Calculated properties

hybrid DFT (HSE06) predicts that RbPSe6 (Pca2_1) has a computed min. direct gap of 2.71 eV and a computed energy gap including spin-orbit interaction of 2.63 eV. hybrid DFT (HSE06) gives Rb2CuFeCl6 (Fm-3m) a computed min. direct gap of 1.73 eV. r²SCAN+rVV10 gives C10H8N2O2S (P-1) a computed min. direct gap of 2.68 eV. GW (G0W0@r²SCAN) predicts that AgMg2AlTe4 (I-42m) has a computed min. direct gap of 3.18 eV, a Z(VBM) of 0.78, a QP weight at the CBM of 0.80, a computed energy gap including spin-orbit interaction of 2.99 eV and a computed minimum direct band gap with spin-orbit coupling of 2.99 eV. hybrid DFT (HSE06) predicts that KTl2NpF8 (I-4m2) has a computed min. direct gap of 2.05 eV. hybrid DFT (HSE06) predicts that ordered Mg0.5Zn0.5Se (Pmc2_1) has a computed min. direct gap of 3.00 eV, a computed energy gap including spin-orbit interaction of 2.87 eV and a computed minimum direct band gap with spin-orbit coupling of 2.87 eV. hybrid DFT (HSE06) predicts that C11H12N4O3S (P-1) has a computed min. direct gap of 3.55 eV and a computed energy gap including spin-orbit interaction of 3.52 eV. DFT (r2SCAN) predicts that NaLaCr2O8 (I-4m2) has a computed min. direct gap of 2.62 eV. hybrid DFT (HSE06) gives C13H17ClN4O (P-1) a computed min. direct gap of 3.55 eV and a computed energy gap including spin-orbit interaction of 3.53 eV. hybrid DFT (HSE06) gives CaH2Br2 (P-1) a computed min. direct gap of 6.26 eV and a computed energy gap including spin-orbit interaction of 6.07 eV. hybrid DFT (HSE06) predicts that La2MgN2Cl2 (I4/mmm) has a computed min. direct gap of 2.11 eV and a computed energy gap including spin-orbit interaction of 1.52 eV. hybrid DFT (HSE06) gives Ti3O(PO4)3 (P2_1/m) a computed min. direct gap of 1.93 eV. hybrid DFT (HSE06) gives Tl2Ag2UTe4 (C2/m) a computed min. direct gap of 1.36 eV. DFT (r2SCAN) gives K2TlTaO4 (Fmm2) a computed min. direct gap of 3.70 eV and a computed energy gap including spin-orbit interaction of 3.08 eV. hybrid DFT (HSE06) predicts that C14H7ClN4O5 (P-1) has a computed min. direct gap of 3.24 eV and a computed energy gap including spin-orbit interaction of 3.24 eV. hybrid DFT (HSE06) gives Ca2YTaO6 (I4/m) a computed min. direct gap of 5.49 eV, a computed energy gap including spin-orbit interaction of 5.35 eV and a computed minimum direct band gap with spin-orbit coupling of 5.37 eV.